Simulation summary

La4NiBi3S(01-18) [R3m, rhombohedral] / r2SCAN meta-GGA (remark: on the Ni side of (01−18), next to Ni, at a higher saddle than the lowest, with the bond at 1.22 Å) / r²SCAN transition state energy for dissociative chemisorption of H2: -0.70 eV
Ba3Fe3N5(100) [P-1, triclinic] / r2SCAN meta-GGA (remark: on (100), next to Ba and Fe, at a higher saddle than the lowest, with the bond at 1.67 Å) / r²SCAN transition state energy for dissociative chemisorption of H2: 0.83 eV